First-principles data

Within transition-state theory on HSE06-D3(BJ)//r2SCAN+rVV10, the reaction O-H* + Ta(NtBu)(NMe2)3 → O-Ta(NHtBu)(NMe2)3* (Ta(NtBu)(NMe2)3 = (tert-butylimido)tris(dimethylamido)tantalum) at a full inhibitor layer of (dimethylamino)trimethylsilane (bound by SiMe3(NMe2) + H* → SiC3H9* + C2H7N; 0.7 per nm²) on methylated amorphous SiO2 (a model of SiOCH), with 2.8 Si-CH3 and 1.4 OH per nm² (1.45 nm² cell, gas at 10 Pa) (remark: not checked against measurements; one patch of a glass that a learned potential made; the product can fall back, so it assumes a further step that takes 1 s; the slab may have a lower form; with estimated vibrations) is found to have a base-10 logarithm of the per-site net rate in s⁻¹ at 150 °C, assuming no competing reactions of -3.7, a base-10 logarithm of the per-site net rate in s⁻¹ at 250 °C, assuming no competing reactions of -5.6 and a base-10 logarithm of the per-site net rate in s⁻¹ at 350 °C, assuming no competing reactions of -7.6.
The reaction O-H* + Ta(NMe2)5 → O-Ta(NMe2)4* + HNMe2 (Ta(NMe2)5 = pentakis(dimethylamido)tantalum) on amorphous Al$_2$O$_3$ surface with an OH density of 7.2 nm⁻² (A = 1.11 nm², P = 10 Pa) was studied in transition-state theory on ωB97M-V//r2SCAN+rVV10 (remark: r2SCAN+rVV10 missed its lab check on sticking probabilities; crowded by its periodic images; includes a rearrangement of the surface; one patch of a glass that a learned potential made; other bonds change too; the slab has a lower form), where its base-10 logarithm of the per-site net rate in s⁻¹ at 150 °C, assuming no competing reactions equals 4.1, its base-10 logarithm of the per-site net rate in s⁻¹ at 250 °C, assuming no competing reactions equals 4.1, its base-10 logarithm of the per-site net rate in s⁻¹ at 350 °C, assuming no competing reactions equals 4.0 and its base-10 logarithm of the per-site net rate in s⁻¹ at 450 °C, assuming no competing reactions equals 4.0.
Within transition-state theory on r2SCAN+rVV10, the reaction [C6H17NSi2]H* + Hf(NMe2)4 → [C6H17NSi2]Hf(NMe2)3* + HNMe2 (Hf(NMe2)4 = tetrakis(dimethylamido)hafnium) at a full inhibitor layer of hexamethyldisilazane (bound by SiMe3(NHSiMe3) → Si2C6H18N* + ½ H2; 1.9 per nm²) on Ru (0001), bare (A = 1.57 nm², P = 10 Pa) (remark: not checked against measurements; other bonds change too; with estimated vibrations) is found to have a base-10 logarithm of the per-site net rate in s⁻¹ at 150 °C, assuming no competing reactions of -1.2, a base-10 logarithm of the per-site net rate in s⁻¹ at 250 °C, assuming no competing reactions of -2.2 and a base-10 logarithm of the per-site net rate in s⁻¹ at 350 °C, assuming no competing reactions of -2.9.
The reaction BuNH2 → C4H11N* (in which the surface's N-Si bond parts; BuNH2 = butylamine) on a-Si$_3$N$_4$ slab terminated by NH$_2$ (4.3 nm⁻²) and NH (4.3 nm⁻²) (A = 1.16 nm², P = 10 Pa) was studied in transition-state theory on rev-vdW-DF2//r2SCAN+rVV10 (remark: this method missed its lab check on sticking probabilities; its edge-sharing tetrahedra may be unusually reactive; one patch of a glass that a learned potential made; other bonds change too; the product can fall back, so it assumes a further step that takes 1 s; the slab has a lower form), where its base-10 logarithm of the per-site net rate in s⁻¹ at 150 °C, assuming no competing reactions equals -4.1, its base-10 logarithm of the per-site net rate in s⁻¹ at 250 °C, assuming no competing reactions equals -3.5, its base-10 logarithm of the per-site net rate in s⁻¹ at 350 °C, assuming no competing reactions equals -4.3 and its base-10 logarithm of the per-site net rate in s⁻¹ at 450 °C, assuming no competing reactions equals -5.7.
Within transition-state theory on r2SCAN+rVV10, the reaction BuNH2 → C4H10N* + H* (by C-H scission; BuNH2 = butylamine) on W (110), bare (A = 1.13 nm², P = 10 Pa) (remark: this method missed its lab check on sticking probabilities; assumes that the H is carried off) is found to have a base-10 logarithm of the per-site net rate in s⁻¹ at 150 °C, assuming no competing reactions of 4.5, a base-10 logarithm of the per-site net rate in s⁻¹ at 250 °C, assuming no competing reactions of 4.4, a base-10 logarithm of the per-site net rate in s⁻¹ at 350 °C, assuming no competing reactions of 4.4 and a base-10 logarithm of the per-site net rate in s⁻¹ at 450 °C, assuming no competing reactions of 4.4.